Calculated properties

| Formula | Functional | Remark | Result |
|---|---|---|---|
| Co(0001) with Zn in a quarter of its top layer | RPBE | the added element's arrangement is assumed | εd (surface-layer Co, EF = 0) -1.41 eV; εd (surface-layer Zn, EF = 0) -6.64 eV |
| Rh(111) with 25% of its top-layer atoms replaced by Co | PBEsol | the program warned about an electronic state; the added element's arrangement is assumed | εd (surface-layer Co, EF = 0) -1.38 eV; εd (surface-layer Rh, EF = 0) -1.79 eV |